Calculated properties

PET-MAD-S 1.6 (machine-learned potential) run on Nb1 O6 Zr2 (Immm, orthorhombic), -0.8% isotropic strain within the (001) plane finished: energy relative to the unstrained cell = 2.052 meV/atom, mean in-plane stress, positive in tension = -3.929 GPa
SevenNet-l3i5 (machine-learned potential) run on Ba1 O6 Pb1 Zr2 (Cm, monoclinic), -1.5% isotropic strain within the (100) plane finished: energy relative to the unstrained cell = 5.494 meV/atom, mean in-plane stress, positive in tension = -3.959 GPa